Computed values

[transition-state theory on rev-vdW-DF2//r²SCAN+rVV10 (no better than guessing on published processes)] bare Mo(110) versus methylated amorphous SiO2 (SiOCH model) with 2.8 Si-CH3 per nm² and 1.4 OH per nm², initial uptake of tricarbonyl(trimethylenemethane)ruthenium after the inhibitor bis(dimethylamino)dimethylsilane (100 Pa; a full layer wherever it stays), precursor pressure at the surface 10 Pa (remark: this method missed its lab check on sticking probabilities; first steps on ideal surfaces, not a film's selectivity; one patch of a glass that a learned potential made; the limits are for a further step that takes 1 s or no time; the slab may have a lower form; this approach missed its lab check on selectivity; uptake on Mo(110) may be too high; uptake on SiOCH may be too high): lower limit of log_10[R_uptake(Mo(110))/R_uptake(SiOCH)] at 150 °C = 20.7, upper limit of the common logarithm of the uptake rate on Mo(110) divided by that on SiOCH, 150 °C = 21.8